Computed values

[r²SCAN] (11-20)-oriented CrTl2LiF6 surface in P-3m1, #164: surface energy γ = 0.31 J m⁻²
[r²SCAN] (100)-oriented Zn2Au surface in Pnma, #62: surface energy γ = 0.73 J m⁻²
[r2SCAN+rVV10] (201)-oriented Sn2PbGeTe4 surface in Cm, #8: surface energy γ = 0.37 J m⁻²
[r²SCAN] ScHfB4 in Pmma, (014) surface: surface energy γ = 2.84 J m⁻²
[r2SCAN+rVV10] (112)-oriented SnZr5Te2 surface in I4/mcm, #140: surface energy γ = 1.40 J m⁻²
[r2SCAN+rVV10] (102)-oriented chalcopyrite copper indium telluride surface: surface energy γ = 0.51 J m⁻²
[r2SCAN+U] (311)-oriented Ni6SiO8 surface in Fm-3m, #225 (remark: may be polar): surface energy γ = 1.89 J m⁻²
[r2SCAN+rVV10] Ta3Ir4In2Sb3 in P-43m, (111) surface (remark: may be polar): surface energy γ = 1.90 J m⁻²
[r²SCAN] BaSbO3 in I4/m, (101) surface (remark: may be polar): surface energy γ = 0.70 J m⁻²
[r²SCAN] Ag3In8Ga in Pm-3m, (111) surface: surface energy γ = 0.56 J m⁻²
[r²SCAN] (211)-oriented CoYC2 surface in Amm2, #38, NSP calculation: surface energy γ = 1.90 J m⁻²
[GGA-PBEsol] (0001)-oriented Sc7As4Te3 surface in R-3m, #166: surface energy γ = 1.02 J m⁻²